InTeSe3 [P21/m], holes by r2SCAN + spin-orbit coupling (remark: The undoped crystal's own electrons and holes change the coefficient by 10 μV/K or more up to 10²¹ per cm³ at 300 K, up to 10²¹ at 600 K and up to 10²¹ at 900 K, and the second set's often at heavier doping and lower temperature too. Those values hang on the overlap, and on giving electrons and holes the same relaxation time. r2SCAN can close a real gap. HSE06 gives these bands no gap) -> 300 K Seebeck coefficient when doped to 1e+18 carriers per cubic centimeter 4 uV/K, 300 K Seebeck coefficient when doped to 1e+19 carriers per cubic centimeter 4 uV/K, 300 K Seebeck coefficient when doped to 1e+20 carriers per cubic centimeter 7 uV/K, 300 K Seebeck coefficient when doped to 1e+21 carriers per cubic centimeter 21 uV/K
BaCa2Si3O9 [P-1], holes by HSE06 + spin-orbit coupling -> 300 K Seebeck coefficient when doped to 1e+18 carriers per cubic centimeter 730 uV/K, 300 K Seebeck coefficient when doped to 1e+19 carriers per cubic centimeter 532 uV/K, 300 K Seebeck coefficient when doped to 1e+20 carriers per cubic centimeter 332 uV/K, 300 K Seebeck coefficient when doped to 1e+21 carriers per cubic centimeter 121 uV/K